DFT results

Q: What does DFT-r2SCAN give for Ni_Co (site 3 of 3) in RuCo5Al6 (Cmmm, orthorhombic) (with 5% nickel)?
A: The electronic DOS in a window of about ±0.4 eV centered on the Fermi energy is 0.293 states/eV per atom.